When the carbon-vacancy pair (C_Si–Vac_Si) in zincblende Si0.5Ge0.5 (alloy with ordered site occupancy) is calculated with HSE06 (remark: C_Si–v_Si(0) can rearrange into a lower defect; C_Si–v_Si can rearrange into a lower defect; C_Si(0) can rearrange into a lower defect), the association energy (energy released on pairing) for neutral pair from neutral constituents is 0.19 eV. We ran r2SCAN on the Sc2GaGe(111) surface (space group Amm2) (outermost layer Ga, subsurface Sc) and found that its vacuum work function is 4.03 eV.